First-principles data

| Compound | Symmetry | System | Method | Remark | Result |
|---|---|---|---|---|---|
| adsorbed SiCH₃ on W(110) | - | - | rev-vdW-DF2 | - | d_min(Si–W), adsorbate Si to surface W 2.47 Å; C–H bond length in the adsorbate 1.10 Å; C–Si bond length in the adsorbate 1.88 Å |
| zinc-blende SiGe | F-43m | interstitial H next to interstitial O, an ordered alloy, charge 0, spin 1/2, about Cs symmetry, nucleus: Si with 1 H at 1.52 Å, 1 O at 1.63 Å and 2 Ge at 2.35 Å, 3.13 Å from the atom with the most spin | r2SCAN on HSE06 geometries | this charge is never the stable one; rough, as it's sensitive to the k-mesh; the isotropic part lacks core polarization | isotropic ²⁹Si hyperfine parameter A_iso -17.4 MHz; silicon-29 dipolar hyperfine coupling constant (A∥ − A_iso)/2 -2.20 MHz |
| amorphous In-Ga-Zn oxide (In:Ga:Zn = 2:1:3) | - | Zn atom (bonded to 4 O; 3.19 Å from the defect) at interstitial H (charge +1; as a hydroxyl; nearest metals Zn at 2.3 Å, In at 2.3 Å, Zn at 2.4 Å, Ga at 2.7 Å and Zn at 3.0 Å) | HSE06 on r2SCAN geometries | such values missed their lab check; a learned potential made the glass | electric quadrupole interaction constant C_Q(⁶⁷Zn) 32.6 MHz |
| amorphous Ga-Zn oxide (Ga:Zn = 1:1) | - | Zn atom (bonded to 4 O; 3.23 Å from the defect) at an O vacancy holding one H (charge +1; as H on metal; the missing O was bonded to 3 Ga; nearest metals Ga at 1.7 Å, Ga at 2.0 Å, Ga at 2.7 Å, Zn at 3.2 Å and Zn at 3.2 Å) | r2SCAN | not checked against measurements; a learned potential made the glass; without the cell's charged background, about 0.2 eV higher per unit of positive charge; with the core hole its sign may differ | Zn 1s binding energy shift in the initial-state approximation, relative to the Zn mean in the pristine film 0.29 eV; change in the atom's initial-state Zn 1s binding energy on introducing the defect -0.09 eV |
| structurally rearranged fluorine-bearing amorphous Al₂O₃ that has adsorbed 3.6 HF molecules per square nanometer | - | removal of one surface atom as H2O(g), 1.11 nm² surface cell | rev-vdW-DF2//r2SCAN+rVV10 | not checked against measurements; a rebuilt layer, which a real surface needn't reach; an upper bound; one patch of a glass that a learned potential made | ΔE_removal at the most favorable site found, with any ligands drawn from the surface 1.56 eV |
| baddeleyite-type hafnium(IV) oxide | - | substitutional Fe impurity at the Hf site (FeHf), charge +1, spin 5/2, about C1 symmetry, nucleus: Fe with 6 O at 1.80 to 2.21 Å, part of the defect and with the most spin | HSE06 | transition-metal guests' couplings missed their lab check; the orbital term is left out, and may be large | ⁵⁷Fe isotropic HFC constant -11.2 MHz; ⁵⁷Fe dipolar hyperfine parameter A_dip (A∥ = A_iso + 2A_dip) 2.39 MHz |
| non-crystalline InGaZnO₄ | - | In atom (bonded to 5 O; 2.92 Å from the defect) at interstitial H (charge +1; as a hydroxyl; nearest metals Ga at 2.4 Å, In at 2.5 Å, In at 2.7 Å, In at 2.9 Å and In at 3.0 Å) | r2SCAN | such values missed their lab check, which had only other elements; a learned potential made the glass; the sign means little, as η is near 1 | C_Q(¹¹⁵In) 287 MHz; quadrupole asymmetry parameter η 0.97 |
| electron-impact dissociative attachment of Nb(SiH₃)Cl₄ gas forming Nb(SiH₃)Cl₃ and Cl⁻ | - | - | PBE0-D3(BJ)//ωB97X-D3(BJ) | not checked against measurements | thermodynamic threshold (T = 0 K) -0.18 eV |
| C at a Σ = 13 (431)[1̄11] symmetric tilt GB in body-centred cubic Mo | - | solute coverage of one atom per 1.01 nm² | RPBE | the same calculation in r2SCAN missed its lab check | solute trapping energy at the most stable trap site relative to an interstitial site in bulk Mo, negative if trapped -1.56 eV |
| amorphous In-Ga-Zn oxide (In:Ga:Zn = 2:2:1) | - | O atom (bonded to 2 In, 1 Ga and 1 Zn at 1.96 to 2.19 Å), defect-free, quenched sample 5 | HSE06 on r2SCAN geometries | such values missed their lab check; a learned potential made the glass | ¹⁷O quadrupolar coupling constant C_Q 4.75 MHz |
| elemental rhodium (Rh) | - | Zr–vacancy complex (ZrRh–VRh), in the lowest-energy configuration along its migration path | RPBE | the same calculation in PBEsol missed its lab check | minimum principal component of the elastic dipole tensor (positive = expansive) -1.0 eV; median of the three elastic dipole tensor eigenvalues (positive when the crystal tends to expand) 2.8 eV; largest eigenvalue of the defect force-dipole tensor (positive when the defect expands the lattice) 4.0 eV |
| rutile SnO2 | P42/mnm | vacancy of Sn next to interstitial H, charge -3 | r2SCAN | - | O Bader charge averaged over 2 atoms located 3.3 Å from the center of the defect -1.29 e; Sn Bader charge averaged over 2 atoms located 3.5 Å from the center of the defect 2.55 e; O Bader charge averaged over 2 atoms located 3.5 Å from the center of the defect -1.30 e; q_Bader(Sn) for one atom 3.6 Å from the defect center 2.54 e; q_Bader(Sn) for one atom 3.9 Å from the defect center 2.56 e; q_Bader(Sn) for one atom 4.2 Å from the defect center 2.55 e |
| gallium mononitride (GaN) | - | F–vacancy complex (FN–VGa), net magnetization 1 μB (q = 0), 0 μB (q = -1) | HISS | this method missed its lab check | (0/-) CTL above the VBM 1.97 eV; (0/-) CTL below the CBM 2.09 eV |
| SiGe (F-43m) with Ga on 3.7% of the Si sites (8.7×10²⁰ cm⁻³) | - | ordered alloy, periodic array of neutral dopants, at the undoped r2SCAN lattice, no spin-orbit coupling | HSE06 on r2SCAN geometries | not checked against measurements | penetration of the Fermi level into the valence band of the impurity-free host with as many holes in a uniform negative background 0.334 eV |
| the gas-phase dissociative electron attachment e⁻ + OsOCl3 → OsOCl2⁻ + Cl | - | - | CCSD(T)//ωB97X-D3(BJ) | not checked against measurements; some of this molecule's thresholds have a large triples correction | thermodynamic threshold (T = 0 K) 0.05 eV |
| TaNF* dissociation into TaF* and N* on the N-terminated ε-TaN(101̄1) surface | - | - | rev-vdW-DF2 | this method missed its lab check; the saddle has no imaginary mode on a rigid slab | activation energy (E_a) relative to the adsorbed reactant state 1.37 eV |